{"formula": "TiTaN2", "sg": "#141", "case": "Al at an interstitial site (Al_i), alloy with an ordered atomic arrangement", "xc": "PBEsol on r2SCAN geometries", "remark": "not checked against measurements", "solution energy of Al relative to bulk Al [eV]": 8.29}
{"formula": "non-crystalline SiC hydrogenated to 42 at.% H (cell formula Si40C44H60)", "case": "one Ne atom, lowest-energy site in one cell, centered 2.33 Å from the nearest atom of the pristine glass, shortest contact Ne–H 2.38 Å", "xc": "rev-vdW-DF2 on r2SCAN+rVV10 geometries", "remark": "not checked against measurements; the glass is a bond-switching model", "solution energy E_sol (gas-phase reference, negative = bound) [eV]": -0.02}
{"formula": "zirconium mononitride", "sg": "#225", "case": "Ta incorporated on the Zr sublattice (Ta_Zr)", "xc": "PBEsol on r2SCAN geometries", "remark": "not checked against measurements", "dissolution energy of Ta with elemental bulk Ta and Zr as reference states [eV]": 1.69}
{"formula": "Ti2CN", "sg": "#141", "case": "one H atom captured by the N monovacancy, N vacancy creation plus H insertion beside 6 Ti, chemical potentials set by H2 gas and pure nitrogen", "xc": "RPBE on rescaled r2SCAN geometries", "remark": "not checked against measurements", "energy of solution ΔE_sol (ZPE not included) [eV]": 1.66, "E_sol incl. r2SCAN ZPE [eV]": 1.68}
{"formula": "HfN", "sg": "Fm-3m", "case": "Ru on Hf's site, rich limits set by the pure elements or spontaneous vacancies, ignoring other compounds", "xc": "PBEsol on r2SCAN geometries", "remark": "not checked against measurements", "solution energy of Ru under Hf-rich conditions, relative to bulk Ru [eV]": 4.39, "solution energy of Ru under N-rich conditions, relative to bulk Ru [eV]": 2.49}
{"formula": "niobium subnitride", "sg": "#162", "case": "Cu at an interstitial site (Cu_i)", "xc": "RPBE on r2SCAN geometries", "remark": "not checked against measurements", "solution energy of Cu relative to bulk Cu [eV]": 4.14}
{"formula": "Zn atom inserted into amorphous Ta4N5", "case": "relaxation started from the biggest holes in the network, averaged over sites", "xc": "RPBE on r2SCAN geometries", "remark": "not checked against measurements; a learned potential made the glass; the glass settled further at some sites", "solution energy relative to bulk Zn [eV]": 1.30}
{"formula": "Nb4N3", "sg": "#139", "case": "Cu incorporated on the Nb sublattice (Cu_Nb), most favorable crystallographically distinct site, rich conditions limited only by the pure elements or spontaneous vacancies, no other intermetallics or compounds included", "xc": "DFT (r2SCAN)", "remark": "not checked against measurements", "solution energy of Cu under Nb-rich conditions, relative to bulk Cu [eV]": 2.28, "solution energy of Cu under N-rich conditions, relative to bulk Cu [eV]": 0.65}
{"formula": "RuTi", "sg": "#221", "case": "Al incorporated on the Ru sublattice (Al_Ru), Δμ_i ≤ 0 and vacancy E_f ≥ 0 as the only bounds on the rich limits, no limits from other compounds", "xc": "optB86b-vdW on r2SCAN geometries", "remark": "not checked against measurements", "solution energy of Al under Ru-rich conditions, relative to bulk Al [eV]": 0.98, "solution energy of Al under Ti-rich conditions, relative to bulk Al [eV]": -0.55}
{"formula": "Rh atom inserted into amorphous TaB2", "case": "relaxation started from the biggest holes in the network, averaged over sites", "xc": "RPBE on r2SCAN geometries", "remark": "not checked against measurements; a learned potential made the glass", "solution energy relative to bulk Rh [eV]": -0.09}
{"formula": "Re atom inserted into amorphous Ti42C17N41", "case": "relaxation started from the biggest holes in the network, averaged over sites", "xc": "DFT (r2SCAN)", "remark": "not checked against measurements; a learned potential made the glass", "solution energy relative to bulk Re [eV]": 1.26}
{"formula": "zirconium boride", "sg": "#191", "case": "Ni incorporated on the Zr sublattice (Ni_Zr), Δμ_i ≤ 0 and vacancy E_f ≥ 0 as the only bounds on the rich limits, no limits from other compounds", "xc": "DFT (r2SCAN)", "remark": "not checked against measurements; may not be converged with the cell's size", "solution energy of Ni under Zr-rich conditions, relative to bulk Ni [eV]": 4.60, "solution energy of Ni under B-rich conditions, relative to bulk Ni [eV]": 1.40}
{"formula": "iridium monosilicide", "sg": "#62", "case": "one N atom captured by the Ir monovacancy, N with 3 Si and 1 Ir neighbors, including Ir vacancy formation, chemical potentials from gaseous N2 for N and the pure element for Ir", "xc": "PBEsol on rescaled r2SCAN geometries", "remark": "not checked against measurements", "energy of solution ΔE_sol (ZPE not included) [eV]": 1.68, "E_sol incl. r2SCAN ZPE [eV]": 1.71}
{"formula": "organosilicate glass (SiCOH) in porous form (methyl:Si = 2:3, cell formula Si27C18O45H54)", "case": "one CO2 molecule, lowest-energy site in one cell, centered 2.64 Å from the nearest atom of the pristine glass, shortest contact O–H 2.58 Å", "xc": "r2SCAN+rVV10", "remark": "not checked against measurements; the glass is a bond-switching model", "solution energy E_sol (gas-phase reference, negative = bound) [eV]": -0.39, "vibrational zero-point contribution to the solution energy E_sol [eV]": 0.02}
{"formula": "amorphous BN (sp²-bonded) containing one interstitial Sn atom", "case": "+2 charge state, Fermi level at the middle of the gap, averaged over supercells using the most stable site in each", "xc": "r2SCAN+rVV10 on r2SCAN geometries", "remark": "not checked against measurements; the glass is a bond-switching model; the glass settled further in some cells", "solution energy relative to bulk Sn [eV]": 0.85, "E_sol vs. isolated Sn atom [eV]": -2.54}
{"formula": "excess Li atom dissolved in methylated organosilicate (SiCOH), one –CH3 per Si", "case": "+1 charge state, Fermi level at the middle of the gap, averaged over supercells using the most stable site in each", "xc": "PBEsol on r2SCAN geometries", "remark": "not checked against measurements; the glass is a bond-switching model", "solution energy relative to bulk Li [eV]": -1.24, "E_sol vs. isolated Li atom [eV]": -2.92}
{"formula": "amorphous Si3N4", "case": "one Ne atom, at one cell's lowest site, centred 2.43 Å from the nearest atom of the undisturbed glass, closest contact Ne to N 2.50 Å", "xc": "rev-vdW-DF2 on r2SCAN+rVV10 geometries", "remark": "not checked against measurements; a learned potential made the glass", "solution energy E_sol (gas-phase reference, negative = bound) [eV]": 0.43}
{"formula": "Sn atom inserted into amorphous InGaZnO4", "case": "+4 charge state, Fermi level at the middle of the gap, averaged over supercells using the most stable site in each", "xc": "HSE06 on r2SCAN geometries", "remark": "not checked against measurements; a learned potential made the glass", "E_sol vs. isolated Sn atom [eV]": -7.29}
{"formula": "WN", "sg": "Pm-3m", "case": "Cu on N's site, rich limits set by the pure elements or spontaneous vacancies, ignoring other compounds", "xc": "DFT (r2SCAN)", "remark": "not checked against measurements", "solution energy of Cu under W-rich conditions, relative to bulk Cu [eV]": 2.44, "solution energy of Cu under N-rich conditions, relative to bulk Cu [eV]": 3.40}
{"formula": "NbC", "sg": "Fm-3m", "case": "Ru on Nb's site", "xc": "DFT (r2SCAN)", "remark": "not checked against measurements", "dissolution energy of Ru with elemental bulk Ru and Nb as reference states [eV]": 3.20}
{"formula": "an extra Rh atom in hydrogenated amorphous silicon carbide (SiC:H) with 42% H", "case": "charge +3, Fermi level at mid-gap, mean over cells' lowest sites", "xc": "DD-PBE0 on r2SCAN geometries", "remark": "not checked against measurements; the glass is a bond-switching model", "E_sol vs. isolated Rh atom [eV]": 0.79}
{"formula": "hydrogenated amorphous silicon carbonitride (SiCN:H) with 21% H (modelled as Si46N32C26H28)", "case": "one N2 molecule, at one cell's lowest site, centred 2.57 Å from the nearest atom of the undisturbed glass, closest contact N to H 2.60 Å", "xc": "PBE0-D3(BJ) on r2SCAN+rVV10 geometries", "remark": "not checked against measurements; the glass is a bond-switching model; for the intact gas, which may also react with the glass", "solution energy E_sol (gas-phase reference, negative = bound) [eV]": -0.29}
{"formula": "densified form of amorphous SiO2", "case": "one H2O molecule, lowest-energy site in one cell, centered 2.06 Å from the nearest atom of the pristine glass, shortest contact H–O 1.47 Å", "xc": "PBE0-D3(BJ) on r2SCAN+rVV10 geometries", "remark": "not checked against measurements; the glass is a bond-switching model", "solution energy E_sol (gas-phase reference, negative = bound) [eV]": -0.35}
{"formula": "Sn atom inserted into amorphous Si3N4", "case": "+4 charge state, Fermi level at the middle of the gap, averaged over supercells using the most stable site in each", "xc": "r2SCAN+rVV10 on r2SCAN geometries", "remark": "not checked against measurements; a learned potential made the glass; charge or spin leaves the guest in some cells; an electronic state is unsure; the guest binds to a flaw of the glass in some cells", "solution energy relative to bulk Sn [eV]": 6.65, "E_sol vs. isolated Sn atom [eV]": 3.26}